| formula | symmetry | system | functional | remark | result |
|---|---|---|---|---|---|
| CuSrBaO$_{2}$Br | R$\bar{3}$m, No. 166 | SL with (m, n) = (2, 2) | MACE-MPA-0+D3(BJ) (machine-learned potential) | - | volume 24.2 Å³/atom |
| tungsten(IV) telluride (WTe$_{2}$) | - | nanosheet, bilayer, 0° twist, Te atop W | PBE | doubtful | ionization energy 4.68 eV |
| HfZrTi$_{2}$N$_{4}$ (hafnium zirconium titanium nitride) | Cm, No. 8 | SL with (m, n) = (1, 1) | r2SCAN | - | volume 10.8 Å³/atom |
| In2GaAsPSb | Pc | 2 + 2 superlattice | PET-OMat-S (machine-learned potential) | - | formation energy -0.15 eV/atom |
| gallium(III) antimonide (GaSb) | - | nanosheet, bilayer, 180° twist, Sb on top of Ga | r2SCAN+D3(BJ) | - | lattice constant a 3.482 Å; mean distance to the nearest neighbour 2.752 Å; height between the outermost atoms 15.03 Å; spacing of the two layers' centres 9.300 Å |
| CsLaZr2O6 | Amm2 | - | MACE-MPA-0+D3(BJ) (machine-learned potential) | - | volume 14.9 Å³/atom |
| ScAlIn2N4 | P2/c | 2 + 2 superlattice | PBE | - | theoretical band gap 1.72 eV |
| zirconium disulphide (ZrS$_{2}$) | - | nanosheet, 2L, parallel orientation, S eclipsing S | PBE+D3(BJ) | - | electron affinity 5.40 eV |
| V4Ga2PN | P-3m1 | 1 + 1 superlattice | PBEsol | - | density of states within about 0.4 eV of the Fermi level 0.831 states/eV per atom |
| In2GaAlSb2As2 | Pmm2 | 2 + 2 superlattice | PET-MAD-S 1.6 (machine-learned potential) | - | shear modulus (Hill average) 26.42 GPa; Young's modulus (Hill average) 67.85 GPa; highest zone-centre vibration of the computed cell 333.7 cm⁻¹; Poisson's ratio (Hill average) 0.284; Vickers hardness (empirical estimate) 3.989 GPa; longitudinal speed of sound in a polycrystal 4.099 km/s |
| MgGeAs2 | I-42d | - | HSEsol | - | theoretical band gap 1.45 eV |
| AlInGaP3 | Pm | 1 + 1 superlattice | PBEsol | - | volume 21.9 Å³/atom |